Calculated properties

When a C atom (bonded to 2 H and 2 C; C-C 1.51 to 1.53 Å) of intact adsorbed BuOH on amorphous SiO2 after drying, with 1.4 free OH/nm² and exposed, strained Si centers (surface coverage 0.69 nm⁻²) is calculated with PBEsol ΔSCF on r²SCAN+rVV10 geometries (remark: not checked against measurements; one small patch, and a learned potential made the glass; the surface is metastable, as it has a lower form), the core-level C 1s binding-energy shift (relative to C bonded to 2 H and 2 C in gaseous BuOH, 1.51 and 1.52 Å from its heavy neighbours) is 0.92 eV.